R-3m BaTiF6(01-12) on R-3c GaF3(10-14); r2SCAN+rVV10 with HSE06 band edges; valence-band offset (film minus the substrate): 1.26 eV; conduction-band offset (film minus the substrate): 0.13 eV
La5Si3 on Si(001), with segregated Ag; r2SCAN; energy per unit interface area: 0.14 J/m²
WSSe monolayer (S side down)/NiTe2 interface; r2SCAN+rVV10 with HSE06 band edges (remark: this method failed a lab check: a barrier's change between two contacts, against spectra); E_c − E_F at the interface: 0.655 eV; E_F − E_v at the interface: 1.275 eV
film of fluorite-type NiSi2(110) on perovskite LaRhO3(100); r2SCAN+rVV10 with HSE06 band edges (remark: this method failed a lab check: a barrier's change between two metals on one substrate); E_c − E_F at the interface: 0.95 eV; E_F − E_v at the interface: 1.19 eV
Re(0001) on MgF2(100) (rutile structure); r2SCAN+rVV10 (remark: this method failed a lab check: a work of adhesion's change between two substrates); ideal work of separation: 0.48 J/m²; work of adhesion W_ad (at most 2γ_metal): 0.48 J/m²; wetting angle θ: 148 degrees
chalcopyrite AgAlTe2(110) covered by trigonal SrZn2As2(0001); r2SCAN+rVV10; ideal work of separation: 0.43 J/m²; d_min (film–substrate): 2.55 angstrom; interface dipole Δ: -0.43 eV
I-4 ZnGa2Te4(100) on I-42d AgGaS2(101); r2SCAN+rVV10 with HSE06 band edges; valence-band offset (film minus the substrate): -0.14 eV; conduction-band offset (film minus the substrate): -0.88 eV
Cd(0001)/YSi(111) interface; r2SCAN+rVV10; ideal work of separation: 1.29 J/m²; work of adhesion W_ad (at most 2γ_metal): 0.92 J/m²; wetting angle θ: 0 degrees; interfacial distance: 2.42 angstrom